Simulation summary

Sc-doped m-Hf0.75Zr0.25O2 (P21/c), 12.5 cat% Sc, with 3.12% compensating O vacancies, no applied stress, one SQS realization with cell contents Hf21Zr7Sc4O62 by r2SCAN+rVV10 -> mean q_B(Sc) 2.11 e, mean q_B(Hf) 2.71 e, mean q_B(Zr) 2.68 e, mean q_B(O) -1.36 e